Calculated properties

We ran r²SCAN on r²SCAN+rVV10 geometries on a Si atom (in C3H9Si; bonded to 3 C, and to Pt of the surface) of reacted SiHMe3 (split into C3H9Si (on Pt) and H (on Pt)) on bare Pt(111) (coverage 0.94 per nm²) (remark: other products may be lower) and found that its Bader charge of Si (ground state) is 2.63 e, its Bader charge of Si (with the core hole, counting its charge) is 1.55 e and its adsorbate's gain of Bader electrons with the core hole (which overstates the charge transfer) is 0.99.
When a surface Si atom (bonded to Si and 4 Ti, and to W of the adsorbate; 0.1 Å below the adsorbate-free surface's top heavy atom; one of 2 alike) beside intact adsorbed WCl5 on TiSi2(001) (Strukturbericht C54, clean surface) (surface coverage 0.64 nm⁻²) is calculated with r²SCAN on r²SCAN+rVV10 geometries (remark: the thin slab distorts; the surface is metastable, as it has a lower form; at best metastable, as a reacted form is lower), the Bader charge of Si (ground state) is -0.35 e and the Bader charge of Si (with the core hole, counting its charge) is -1.00 e.
When a Si atom (bonded to 3 O and C) of intact adsorbed (3-aminopropyl)triethoxysilane on dehydrated a-SiO2 surface carrying free OH groups (1.4 per nm²) alongside strained, exposed Si atoms (surface coverage 0.69 nm⁻²) is calculated with r²SCAN on r²SCAN+rVV10 geometries (remark: one small patch, and a learned potential made the glass; the surface is metastable, as it has a lower form), the Bader charge of Si (ground state) is 3.09 e, the Bader charge of Si (with the core hole, counting its charge) is 2.94 e and the adsorbate's gain of Bader electrons with the core hole (which overstates the charge transfer) is 0.07.
We ran r²SCAN on r²SCAN+rVV10 geometries on a Si atom (in I3Si; bonded to 3 I, and to O of the surface) of reacted SiI4 (split into I3Si (on Hf and O) and I (on Hf)) on bare m-HfO2(-111) surface (surface coverage 0.76 nm⁻²) (remark: other products may be lower) and found that its Bader charge of Si (ground state) is 2.35 e, its Bader charge of Si (with the core hole, counting its charge) is 1.23 e and its adsorbate's gain of Bader electrons with the core hole (which overstates the charge transfer) is 0.30.
We ran r²SCAN on r²SCAN+rVV10 geometries on a Si atom (in a molecule with no bond to the surface; bonded to 4 O) of intact adsorbed Si(OEt)4 on (0001) surface of β-Si3N4 with NH2 and NH coverages of 6.0 and 6.0 nm⁻² (surface coverage 0.67 nm⁻²) and found that its Bader charge of Si (ground state) is 3.19 e, its Bader charge of Si (with the core hole, counting its charge) is 3.41 e and its adsorbate's gain of Bader electrons with the core hole (which overstates the charge transfer) is 0.05.
When a Si atom (bonded to H, and to 3 W of the surface) of intact adsorbed Si2H6 on W(110) (clean surface) (surface coverage 0.88 nm⁻²) is calculated with r²SCAN on r²SCAN+rVV10 geometries (remark: partly dissociated, with a bond stretched by over 18%; at best metastable, as a reacted form is lower), the Bader charge of Si (ground state) is 1.10 e, the Bader charge of Si (with the core hole, counting its charge) is 0.12 e and the adsorbate's gain of Bader electrons with the core hole (which overstates the charge transfer) is 1.60.
We ran r²SCAN on r²SCAN+rVV10 geometries on a Si atom (bonded to N and 3 C) of intact adsorbed SiMe3(NMe2) on clean anatase TiO2(101) (surface coverage 0.86 nm⁻²) and found that its Bader charge of Si (ground state) is 2.84 e, its Bader charge of Si (with the core hole, counting its charge) is 2.00 e and its adsorbate's gain of Bader electrons with the core hole (which overstates the charge transfer) is 0.11.
When a Si atom (in SiH3; bonded to 3 H, and to O of the surface) of reacted SiH4 (split into SiH3 (on O) and H (on Ga)) on bare (010)-oriented β-Ga2O3 surface (surface coverage 0.73 nm⁻²) is calculated with r²SCAN on r²SCAN+rVV10 geometries (remark: the surface is metastable, as it has a lower form; other products may be lower), the Bader charge of Si (ground state) is 2.76 e, the Bader charge of Si (with the core hole, counting its charge) is 2.16 e and the adsorbate's gain of Bader electrons with the core hole (which overstates the charge transfer) is 0.34.
When a Si atom (in Cl2HSi; bonded to H and 2 Cl, and to O of the surface) of reacted SiHCl3 (split into Cl2HSi (on O) and Cl (on Zn)) on hydroxylated (0001) surface of wurtzite ZnO with 5.6 bridging OH groups per nm² (surface coverage 0.92 nm⁻²) is calculated with r²SCAN on r²SCAN+rVV10 geometries (remark: the slab has an unscreened polarization field; other products may be lower), the Bader charge of Si (ground state) is 2.91 e, the Bader charge of Si (with the core hole, counting its charge) is 2.47 e and the adsorbate's gain of Bader electrons with the core hole (which overstates the charge transfer) is 0.33.
We ran r²SCAN on r²SCAN+rVV10 geometries on a surface Si atom (bonded to Si and Ge, and to F and N of the adsorbate; 0.4 Å below the adsorbate-free surface's top heavy atom) beside reacted NF3 (split into FN (on Ge and Si), F (on Si) and F (on Ge)) on buckled-dimer Si0.5Ge0.5(100)p(2×2) surface without adsorbates (surface coverage 0.82 nm⁻²) (remark: one random arrangement of the alloy; other products may be lower) and found that its Bader charge of Si (ground state) is 1.61 e and its Bader charge of Si (with the core hole, counting its charge) is 1.02 e.
When the copper-silicon pair (Cu_Ga–Si_As) in zinc-blende AsGa (charge -1, atom: Si with 1 Cu at 2.40 Å and 3 Ga at 2.40 to 2.41 Å, part of the defect) is calculated with r2SCAN meta-GGA, the Bader charge of Si (ground state) is 0.06 e.
When the carbon-silicon pair (C_O–Si_Hf) in ordered Hf0.5Zr0.5O2 (space group #7) (polar orthorhombic phase, Hf and Zr in alternate (001) planes, charge +2, on the O site with 2 Hf at 2.12 to 2.24 Å and 2 Zr at 2.15 to 2.26 Å, atom: Si with 4 O at 1.69 to 1.90 Å and 1 C at 1.87 Å, part of the defect) is calculated with r2SCAN meta-GGA, the Bader charge of Si (ground state) is 3.08 e.